1. tetragonal ordered Mg0.2Cd0.8Se (I-4): Boltzmann equation in r²SCAN+rVV10 wave-like tunneling fraction of the lattice thermal conductivity at 300 K from the Boltzmann transport equation with r2SCAN 2.52 %, highest-to-lowest directional ratio of lattice thermal conductivity κl at 300 K obtained by solving the BTE with r2SCAN force constants 1.18, smallest eigenvalue of the κL tensor at 300 K (r2SCAN-BTE) 3.85 W m-1 K-1, average frequency-normalised phonon linewidth at 300 K (Boltzmann transport, r2SCAN) 2.11 %, Tr(κL)/3 at 300 K from DFT (r2SCAN) and the Boltzmann transport equation 4.30 W m-1 K-1, orientationally averaged lattice contribution to the thermal conductivity for a crystallite size of 20 nm at 300 K (vdW-corrected r2SCAN) 0.954 W m-1 K-1
2. trigonal ScBiTeO6 (P-31c): Boltzmann equation in r²SCAN+rVV10 wave-like tunneling fraction of the lattice thermal conductivity at 300 K from the Boltzmann transport equation with r2SCAN 9.53 %, highest-to-lowest directional ratio of lattice thermal conductivity κl at 300 K obtained by solving the BTE with r2SCAN force constants 1.11, smallest eigenvalue of the κL tensor at 300 K (r2SCAN-BTE) 3.93 W m-1 K-1, average frequency-normalised phonon linewidth at 300 K (Boltzmann transport, r2SCAN) 1.71 %, Tr(κL)/3 at 300 K from DFT (r2SCAN) and the Boltzmann transport equation 4.21 W m-1 K-1
3. trigonal Sc2TeS2 (P-3m1): Boltzmann equation in r²SCAN+rVV10 wave-like tunneling fraction of the lattice thermal conductivity at 300 K from the Boltzmann transport equation with r2SCAN 1.00 %, highest-to-lowest directional ratio of lattice thermal conductivity κl at 300 K obtained by solving the BTE with r2SCAN force constants 4.62, smallest eigenvalue of the κL tensor at 300 K (r2SCAN-BTE) 1.76 W m-1 K-1, average frequency-normalised phonon linewidth at 300 K (Boltzmann transport, r2SCAN) 1.20 %, r²SCAN+rVV10 κl,avg at T = 300 K 6 W m-1 K-1
4. orthorhombic CdCu2SiSe4 (Pmn21): Boltzmann equation in r²SCAN wave-like tunneling fraction of the lattice thermal conductivity at 300 K from the Boltzmann transport equation with r2SCAN 4.31 %, highest-to-lowest directional ratio of lattice thermal conductivity κl at 300 K obtained by solving the BTE with r2SCAN force constants 1.35, smallest eigenvalue of the κL tensor at 300 K (r2SCAN-BTE) 2.31 W m-1 K-1, average frequency-normalised phonon linewidth at 300 K (Boltzmann transport, r2SCAN) 3.34 %, lattice thermal conductivity (κxx + κyy + κzz)/3 at 300 K in r2SCAN 2.81 W m-1 K-1
5. trigonal Ta2CdBa3O9 (P-3m1): Boltzmann equation in r²SCAN wave-like tunneling fraction of the lattice thermal conductivity at 300 K from the Boltzmann transport equation with r2SCAN 24.80 %, highest-to-lowest directional ratio of lattice thermal conductivity κl at 300 K obtained by solving the BTE with r2SCAN force constants 1.49, smallest eigenvalue of the κL tensor at 300 K (r2SCAN-BTE) 1.77 W m-1 K-1, average frequency-normalised phonon linewidth at 300 K (Boltzmann transport, r2SCAN) 4.52 %, lattice thermal conductivity (κxx + κyy + κzz)/3 at 300 K in r2SCAN 2.36 W m-1 K-1
6. tetragonal AlInBeTe4 (I-4): Boltzmann equation in r²SCAN wave-like tunneling fraction of the lattice thermal conductivity at 300 K from the Boltzmann transport equation with r2SCAN 0.52 %, highest-to-lowest directional ratio of lattice thermal conductivity κl at 300 K obtained by solving the BTE with r2SCAN force constants 1.01, smallest eigenvalue of the κL tensor at 300 K (r2SCAN-BTE) 5.55 W m-1 K-1, average frequency-normalised phonon linewidth at 300 K (Boltzmann transport, r2SCAN) 0.77 %, lattice thermal conductivity (κxx + κyy + κzz)/3 at 300 K in r2SCAN 5.58 W m-1 K-1
7. orthorhombic ZnBa2P2 (Ibam): Boltzmann equation in r²SCAN+rVV10 wave-like tunneling fraction of the lattice thermal conductivity at 300 K from the Boltzmann transport equation with r2SCAN 6.00 %, highest-to-lowest directional ratio of lattice thermal conductivity κl at 300 K obtained by solving the BTE with r2SCAN force constants 1.53, smallest eigenvalue of the κL tensor at 300 K (r2SCAN-BTE) 1.72 W m-1 K-1, average frequency-normalised phonon linewidth at 300 K (Boltzmann transport, r2SCAN) 2.60 %, r²SCAN+rVV10 κl,avg at T = 300 K 2.18 W m-1 K-1
8. iseite (Mo3Mn2O8): Boltzmann equation in r²SCAN wave-like tunneling fraction of the lattice thermal conductivity at 300 K from the Boltzmann transport equation with r2SCAN 2.94 %, average frequency-normalised phonon linewidth at 300 K (Boltzmann transport, r2SCAN) 1.24 %
9. MoSeS (P-3m1): Boltzmann equation in r²SCAN+rVV10 wave-like tunneling fraction of the lattice thermal conductivity at 300 K from the Boltzmann transport equation with r2SCAN 0.07 %, highest-to-lowest directional ratio of lattice thermal conductivity κl at 300 K obtained by solving the BTE with r2SCAN force constants 38.64, smallest eigenvalue of the κL tensor at 300 K (r2SCAN-BTE) 1.69 W m-1 K-1, average frequency-normalised phonon linewidth at 300 K (Boltzmann transport, r2SCAN) 0.26 %, Tr(κL)/3 at 300 K from DFT (r2SCAN) and the Boltzmann transport equation 44.14 W m-1 K-1
10. orthorhombic MoCa3N4 (Pmn21): Boltzmann equation in r²SCAN wave-like tunneling fraction of the lattice thermal conductivity at 300 K from the Boltzmann transport equation with r2SCAN 2.98 %, highest-to-lowest directional ratio of lattice thermal conductivity κl at 300 K obtained by solving the BTE with r2SCAN force constants 1.91, smallest eigenvalue of the κL tensor at 300 K (r2SCAN-BTE) 7.40 W m-1 K-1, average frequency-normalised phonon linewidth at 300 K (Boltzmann transport, r2SCAN) 1.57 %, lattice thermal conductivity (κxx + κyy + κzz)/3 at 300 K in r2SCAN 10.6 W m-1 K-1
11. gamma-Ca2SiO4: Boltzmann equation in r²SCAN wave-like tunneling fraction of the lattice thermal conductivity at 300 K from the Boltzmann transport equation with r2SCAN 5.72 %, highest-to-lowest directional ratio of lattice thermal conductivity κl at 300 K obtained by solving the BTE with r2SCAN force constants 1.69, lowest directional κL at 300 K (r2SCAN) 5.28 W m-1 K-1, average frequency-normalised phonon linewidth at 300 K (Boltzmann transport, r2SCAN) 1.45 %, Tr(κL)/3 at 300 K from DFT (r2SCAN) and the Boltzmann transport equation 7.44 W m-1 K-1
12. cubic ordered Cd0.75Zn0.25S (P-43m): Boltzmann equation in r²SCAN wave-like tunneling fraction of the lattice thermal conductivity at 300 K from the Boltzmann transport equation with r2SCAN 1.36 %, highest-to-lowest directional ratio of lattice thermal conductivity κl at 300 K obtained by solving the BTE with r2SCAN force constants 1.00, lowest directional κL at 300 K (r2SCAN) 10.6 W m-1 K-1, average frequency-normalised phonon linewidth at 300 K (Boltzmann transport, r2SCAN) 0.80 %, Tr(κL)/3 at 300 K from DFT (r2SCAN) and the Boltzmann transport equation 10.59 W m-1 K-1